crystal & system & functional & remark & result \\
\hline
F on O's site in amorphous In-Ga oxide (In:Ga = 1:5) & mean over 6 sites with 3 Ga around the replaced O & HSE06 & a learned potential made the glass; not checked against measurements & ΔE_rxn of O vacancy filling (½F₂ reference, charge 0 → +1, EF = EC, negative when favored) -4.12 eV; ΔE_rxn of O vacancy filling (½F₂ reference, charge +2 → +1, EF = EC, negative when favored) -4.51 eV \\
O-site N in amorphous Ga-Zn mixed oxide ([Ga]:[Zn] = 1:2) & O site originally coordinated by Ga (1.77 Å) and two Zn (1.90 and 1.96 Å) & HSE06 (relaxed in HSE06) & a learned potential made the glass; not checked against measurements, and a related check on crystals missed; one site in one model & ΔE_rxn of O vacancy filling (½N₂ reference, charge 0 → -1, EF = EC, negative when favored) 0.52 eV; ΔE_rxn of O vacancy filling (½N₂ reference, charge +2 → -1, EF = EC, negative when favored) -1.07 eV \\
substitutional chlorine impurity (Cl_O) in amorphous In-Ga-Zn-O of composition In:Ga:Zn = 5:1:6 & O site originally coordinated by three Zn at 1.94, 1.97 and 2.03 Å and one In at 2.10 Å & r²SCAN & a learned potential made the glass; not checked against measurements; one site in one model; includes a lasting rearrangement of the glass & ΔE_rxn of O vacancy filling (½Cl₂ reference, charge +2 → +1, EF = EC, negative when favored) -1.63 eV \\
substitutional fluorine impurity (F_O) in amorphous In-Ga-Zn-O of composition In:Ga:Zn = 1:1:2 & average over 3 sites with 2 Ga and 1 Zn in the first shell of the replaced oxygen & HSE06 & a learned potential made the glass; not checked against measurements & ΔE_rxn of O vacancy filling (½F₂ reference, charge 0 → +1, EF = EC, negative when favored) -4.36 eV \\